Within MGGAC, the (001) surface of Rb2MoO2S2 [C2/c] (8.4 Å film) is found to have an EA of 3.12 eV.

RhIr2 [Immm] was studied in DFT-HSE06, where its average DOS within approximately ±0.2 eV of the Fermi level equals 0.725 states/eV per atom and its average Fermi velocity equals 6.782 10⁵ m/s.

Within rVV10, CoBr2 [P-3m1] is found to have a maximum spin magnetic moment on a single atom of 2.493 Bohr magnetons. Experimentally, it has an ordered moment of 2.86 μB (for Co, 4.2 K).

Within SOGGA, PdRh2(1 0 0) surface [I4/mmm] (film thickness 4.0 Å) (remark: doubtful: it includes the strain energy of another functional's geometry) is found to have a surface energy per unit area of 2.66 J/m^2.

A sheet of Ni2SnTe2 [P63/mmc] (2 layers) was studied in DFT (LDA), where its cleavage energy equals 0.65 J/m^2.

Within DFT-PBEsol, a neutral Pd vacancy defect (Vac_Pd) (site 4 of 5) in AlPd12Mg3 [P4/mmm] (32-atom host supercell, chemical potentials taken from the elemental phases) is found to have a formation enthalpy of 1.33 eV.

Within DFT-r2SCAN, NdOBr(1 0 0) surface [P4/nmm] (film thickness 4.0 Å) is found to have an ionization potential (IP) of 6.20 eV.

AlIrTh(10-10) surface [P-62m] (film thickness 6.2 Å) was studied in DFT-HSE06, where its work function φ equals 2.75 eV.

Within DFT-HSE06, Sc2VAsO8 [I-4m2] is found to have a median of the energy distribution of optical transitions of 9.249 eV.

Sb substituting for Ge in PdGeSe4 [P-1] (1 in 6) was studied in rev-vdW-DF2, where its average DOS within approximately ±0.4 eV of the Fermi level equals 0.372 states/eV per atom.

Within vdW-DF-cx, a neutral S vacancy defect (Vac_S) (site 4 of 4) in ReMo2NbS8 [Imm2] (24-atom host supercell, chemical potentials taken from the elemental phases) (remark: doubtful: it includes the strain energy of another functional's geometry) is found to have a formation enthalpy of 3.64 eV.

Within WC, Ir at the Al position (Ir_Al) in FeSi-type AlPt (1 of 32 replaced) is found to have an average DOS within approximately ±0.4 eV of the Fermi level of 0.275 states/eV per atom.

The (001) surface of Sr2Pd2In3 [C2/m] (7.0 Å film) was studied in DFT-r2SCAN (remark: doubtful), where its average DOS within approximately ±0.2 eV of the Fermi level equals 0.770 states/eV per atom.

Within r²SCAN+rVV10, a neutral C antisite on the N site (C_N) in HgC4N2H4Br2 [C2/m] (26-atom supercell) is found to have a total spin moment per cell of 1 Bohr magnetons and a maximum spin magnetic moment on a single atom of 0.300 Bohr magnetons.

Within DFT-PBEsol, the neutral N self-interstitial (N_i) in ordered Sc0.5In0.375Al0.125N [Pm] (32-atom host supercell, chemical potentials taken from the elemental phases) is found to have a formation enthalpy of 2.87 eV.

Within N12, P at the N position (P_N) (next to 4 Al) in ordered W0.5Mo0.5AlN2 [P3m1] (1 of 16 replaced) (remark: doubtful: it includes the strain energy of another functional's geometry) is found to have a substitution energy E_sub of 4.63 eV.

Within DFT-HSE06, Ir2Mg(10-10) surface [P63/mmc] (film thickness 8.9 Å) is found to have a theoretical bandgap of 0.00 eV.

Within r²SCAN+rVV10, a neutral Ir vacancy defect (Vac_Ir) in IrMnTiGe [F-43m] (32-atom host supercell, chemical potentials taken from the elemental phases) (remark: doubtful) is found to have a formation enthalpy of 1.41 eV.

Within r²SCAN+SOC, a neutral Hf vacancy defect (Vac_Hf) (14-fold site) in Zn3Hf5 [P4/mmm] (32-atom supercell, Hf-rich conditions) (remark: doubtful: it includes the strain energy of another functional's geometry) is found to have a formation enthalpy of 2.00 eV.

In4Pd(0 0 1) surface [P4/nbm] (film thickness 17.4 Å) was studied in DFT (LDA), where its average DOS within approximately ±0.2 eV of the Fermi level equals 0.465 states/eV per atom.

Within DFT-PBEsol, Cd at the Ag position (Cd_Ag) (4-fold site) in Ag6GeSO8 [I41/amd] (1 of 12 replaced) is found to have a substitution energy E_sub of -1.23 eV.

Within DFT-HSE06, In3YLa2Te6 [C2/m] is found to have a shortest interatomic distance of 3.108 Å.

Ca substituting for Mg in MgIn2SnAs4 [I-42m] (1 in 4) was studied in DD-r²SCANH, where its theoretical largest eigenvalue gap in the neighborhood of the Fermi level equals 0.943 eV and its theoretical energy gap between occupied and unoccupied states equals 0.943 eV.

Tl2Na3Br5(1 0 0) surface [C2/m] (film thickness 12.6 Å) was studied in mBEEF (remark: doubtful: it includes the strain energy of another functional's geometry), where its surface energy per unit area equals 0.21 J/m^2.

Within HISS, an isolated sheet of TiP2O6F2 [P-3m1] (2-layer slab) is found to have an EA of 4.85 eV.

Within DFT-HSE06, HfTaNb6 [Amm2] is found to have an average DOS within approximately ±0.4 eV of the Fermi level of 1.038 states/eV per atom, a Voigt–Reuss–Hill shear modulus of 38.74 GPa, a Young's modulus E in the Hill approximation of 107.9 GPa and a Poisson's ratio from the Hill-averaged bulk and shear moduli of 0.393.

Within DFT-r2SCAN, CuCa2Ge2(0 1 0) surface [C2/m] (film thickness 8.6 Å) is found to have a surface energy per unit area of 1.13 J/m^2.

Within DFT (LDA), Zn at the Al position (Zn_Al) in B2 AlCo (1 of 16 replaced) is found to have an average DOS within approximately ±0.4 eV of the Fermi level of 0.456 states/eV per atom.

Al8CuRh2 [C2/m] was studied in DFT-PBEsol, where its Debye temperature from elastic wave velocities equals 446.0 K.

Within DFT-HSE06, the neutral La self-interstitial (La_i) in MoLa2O6 [P21/c] (36-atom supercell) is found to have a maximum host-atom displacement of 0.603 Å.

Within DFT-r2SCAN, a (0001) film of Ta2WCo9 (about 12 Å thick ({111} on the underlying cubic axes), with Rh for the outermost Co) is found to have an average DOS within approximately ±0.2 eV of the Fermi level of 0.842 states/eV per atom.

A neutral Se vacancy defect (Vac_Se) (site 1 of 4) in ZnCd5Se4Te2 [Cm] (36-atom host supercell, chemical potentials taken from the elemental phases) was studied in DFT-HSE06, where its formation enthalpy equals 3.10 eV.